MgZn2O3 [P-3m1]; r2SCAN; cell length a: 3.008 Å; c: 7.350 Å; crystal density: 5.853 g/cm³; mean nearest-neighbour distance: 2.117 Å; minimum Zn–neighbor distance d_min: 2.135 Å
trigonal Ti3VC2P2 [P3m1]; HSE06; calculated electronic band gap: 0.00 eV
cubic K2YO6Cl [Fm-3m]; PBEsol; K0: 128 GPa
orthorhombic Pd8NiPt [Cmmm]; AM05 (remark: doubtful: it includes the strain energy of another functional's geometry); energy of mixing ΔE_mix (reference states: Pd4Ni and Pd4Pt, both in space group I4/mmm): -1.741 meV/atom